Calculated properties

With DFT-r2SCAN, we obtain for cubic TaCoRuGa in F-43m a total DOS at the Fermi energy calculated with SOC of 0.32 per eV per atom.

Calculations on La6Ge2Te3Se in C2/m with r2SCAN+rVV10 yield a total DOS at the Fermi energy calculated with SOC of 0.37 per eV per atom.

With r2SCAN+rVV10, we obtain for tetragonal RbPu2Cl5 in I4/mcm a total DOS at the Fermi energy calculated with SOC of 0.32 per eV per atom.

Calculations on trigonal Cu2Ag2Au3Zn4 in P-3m1 with DFT-r2SCAN yield a total DOS at the Fermi energy calculated with SOC of 0.28 per eV per atom.